DFT results

We ran LC-ωPBE-D3(BJ)/SMD//B3LYP-D4 with no outer waters on the aqueous conversion of [Cu(C2H7NO)(H2O)4]²⁺ (octahedral, doublet, ligand bound by 1 alcohol OH and 1 amine N, protonated at coordinated alcohol O) to [Cu(C2H7NO)(H2O)5]²⁺ (octahedral, doublet, ligand bound by 1 amine N, protonated at alcohol O) (balanced by liquid water; ligand, in any protonation state: ethanolamine) (remark: not checked against measurements) and found that its standard free energy change ΔG° at 25 °C is 25.6 kJ/mol.
We ran LC-ωPBE-D3(BJ)/SMD//B3LYP-D4 with no outer waters on the aqueous conversion of [Pb(HO2)(H2O2)(OH)] (distorted trigonal pyramidal, singlet, ligand bound by 1 O and 1 OH, protonated at O ×2 and coordinated O) to [Pb(HO2)2(H2O)2] (seesaw, singlet, ligand bound by 2 O, protonated at O ×2) (balanced by liquid water; ligand, in any protonation state: peroxide) (remark: not checked against measurements) and found that its standard free energy change ΔG° at 25 °C is 16.9 kJ/mol.
When the aqueous conversion of [SrCl(H2O)7]⁺ (square antiprismatic, singlet) to [SrCl(H2O)5]⁺ (octahedral, singlet) (balanced with H2O(l)) is calculated with r2SCAN-D4/SMD//B3LYP-D4 with no outer waters (remark: not checked against measurements), the standard free energy change ΔG° at 25 °C is 10.6 kJ/mol.
We ran LC-ωPBE-D3(BJ)/SMD//B3LYP-D4 with no outer waters on the aqueous conversion of [YF(OH)(H2O)6]⁺ (dodecahedral, singlet) to [YF(OH)(H2O)4]⁺ (octahedral, singlet) (balanced by liquid water) (remark: not checked against measurements) and found that its standard free energy change ΔG° at 25 °C is -12.1 kJ/mol.